DFT results

crystal, space group, method, result
trigonal CaLuIO₆, #163, r2SCAN shifted to the HSE06 gap, ordinary refractive index at 589 nm 1.87; index of refraction along c at a wavelength of 589 nm 1.79
triclinic Ge₇Si₂₅, #1, r2SCAN shifted to the HSE06 gap, "RI at 589 nm (23° from the c axis) 3.88; principal refractive index at 589 nm (19° from b) 3.88; n (λ = 589 nm, E at 18° to a) 3.89"
triclinic C₁₂H₁₈BrN₄O₃Re, #2, r2SCAN+rVV10 shifted to the HSE06 gap, "RI at 589 nm (26° from the c axis) 1.76; n (λ = 589 nm, E at 16° to a) 1.88; principal refractive index at 589 nm (20° from b) 1.88"
monoclinic PtN₂Se₂, #12, r2SCAN+rVV10 shifted to the HSE06 gap, "refractive index at 589 nm normal to the ab plane 2.86; nb(589 nm) 4.44; n (E ∥ a, λ = 589 nm) 4.44"
tetragonal CaPb₂Cl₆, #136, r2SCAN+rVV10 shifted to the HSE06 gap, ordinary refractive index at 589 nm 1.92; index of refraction along c at a wavelength of 589 nm 1.97
monoclinic C₁₆H₁₀ClN₃O₂Zn, #11, r2SCAN+rVV10 shifted to the HSE06 gap, "RI at 589 nm (41° from the c axis) 1.59; n (λ = 589 nm, E at 28° to a) 2.11; nb(589 nm) 2.22"
RbPbYO3, P21/m, r2SCAN+rVV10 shifted to the HSE06 gap, "n (λ = 589 nm, E at 15° to a) 2.03; RI at 589 nm (18° from the c axis) 2.12; nb(589 nm) 2.15"
orthorhombic MgP₆N₁₂H₄, #64, r2SCAN shifted to the HSE06 gap, "n (E ∥ a, λ = 589 nm) 1.96; nb(589 nm) 1.97; index of refraction along c at a wavelength of 589 nm 1.93"
monoclinic RbCrSnO₄, #6, r2SCAN+U shifted to the HSE06 gap, "refractive index at 589 nm normal to the ab plane 1.75; n (E ∥ a, λ = 589 nm) 1.89; nb(589 nm) 1.91"
FeP3O9, P-1, r2SCAN+U shifted to the HSE06 gap, "principal refractive index at 589 nm (30° from b) 1.67; n (λ = 589 nm, E at 34° to a) 1.71; RI at 589 nm (48° from the c axis) 1.80"
NdUH2Br4, P-6m2, r2SCAN+rVV10 shifted to the HSE06 gap, ordinary refractive index at 589 nm 2.30; index of refraction along c at a wavelength of 589 nm 2.08
clinopyroxene CaZnGe₂O₆, -, r2SCAN shifted to the HSE06 gap, "RI at 589 nm (18° from the c axis) 1.81; nb(589 nm) 1.82; n (λ = 589 nm, E at 33° to a) 1.86"